Calculated properties

a-InGaZnO4 at a low density of 4.75 g/cm³, Ga atom (bonded to 4 O; 3.81 Å from the defect) at interstitial H (charge -1; as a hydroxyl; nearest metals Ga at 2.3 Å, In at 2.6 Å, Zn at 3.0 Å, Ga at 3.1 Å and In at 3.1 Å) by HSE06 on r2SCAN geometries (remark: such values missed their lab check; a learned potential made the glass; metals trap two of the electrons, and in HSE06 such forms are almost never as stable as charge +1) -> NQCC C_Q for Ga-71 15.8 MHz
amorphous In-Ga-Zn-O (In:Ga:Zn = 5:1:3), nearest metal to an H on metal at interstitial H (charge -1) by HSE06 on r2SCAN geometries (remark: such values missed their lab check; a learned potential made the glass; some sites include a lasting rearrangement of the glass; most sites probably have a lower form) -> mean abs(C_Q) of ⁶⁷Zn for 7 sites with Zn as that atom 19.4 MHz, unsigned ⁶⁷Zn QCC (C_Q), min. over 7 Zn sites 8.6 MHz, highest absolute value of C_Q(⁶⁷Zn) across 7 Zn-occupied sites 33.4 MHz, 1σ spread in the magnitude of C_Q(⁶⁷Zn) across 7 Zn sites 8.6 MHz, size of the quadrupole coupling C_Q of ⁶⁷Zn (mean over the 3 sites where it's bonded to 3 O and 1 H) 15.5 MHz, size of the quadrupole coupling C_Q of ⁶⁷Zn (mean over the 4 sites where it's bonded to 4 O and 1 H) 22.3 MHz